- Ir2RhNi2 (C2/m): GGA-PBEsol direction-averaged CLTE (PBEsol, full QHA, T = 300 K) 8.2 ×10⁻⁶ K⁻¹, degree of cancellation of the positive part of the thermal expansion by negative-γ phonon modes at 300 K with the PBEsol functional 0.00 %
- V2TiO6 (P4_2/mnm): r²SCAN bulk modulus B 251 GPa
- Mo2WNbTa2N4 (Amm2): GGA-PBEsol volume 11.4 Å³ per atom
- NbTaHg2S4 (Pm): r2SCAN+rVV10 net magnetic moment μ 0.00 μ_B/atom
- ScMgNaTeSe2 (R-3m): HSE calculated VBM–CBM gap 1.22 eV
- MgScB4 (P6/mmm): r²SCAN volume 9.8 Å³ per atom
- AlInS2 (R3m): HSE06+D3 ΔHf -0.78 eV per atom
- TiHfBi2O7 (Imma): r2SCAN with independent particles and HSE06's gap, where absorption reaches 1 per μm absorption onset (α = 1 μm⁻¹) 3.94 eV
- AgVO3 (silver vanadium trioxide) (R3c): r2SCAN+U calculated density 6.14 g/cm³, energy above the convex hull of competing phases 93 meV atom⁻¹ [measured: AgVO3 (orthorhombic): density 5200 kg/m³, or 5.2 g/cm³]
- Cu4SiPS4 (I-4): r²SCAN net magnetic moment μ 0.00 μ_B/atom
- Sn2Bi4Pb5Te11Se2 (P-1), temperature: 600, bands: hse06: Boltzmann transport with scattering in proportion to the density of states (r2SCAN's bands fitted to HSE06's, with spin-orbit coupling) Seebeck coefficient α (no doping, 600 K, 1/τ ∝ DOS) -205 μV K⁻¹
- Al3Fe2Si (Fd-3m), (331)-oriented surface: r²SCAN surface energy 1.66 J/m2